Calculated properties

crystal & symmetry & case & functional & remark & result \\
\hline
ordered In0.6Ga0.4P0.2Sb0.8(010) surface & Imm2 & t_film = 8.8 Å & GGA-PBEsol & doubtful: the gap is so narrow that the bands may be crossed or inverted & calculated bandgap energy 0.06 eV \\
La2YGa3N6 & C2 & - & HSE & - & density 6.248 g/cm³; nearest-neighbor distance averaged over all atoms 2.032 angstrom; unit cell dimension a 9.667 angstrom; unit-cell edge length b 5.611 angstrom; c-axis lattice parameter 6.467 angstrom; conventional unit cell angle β 90.56 degrees \\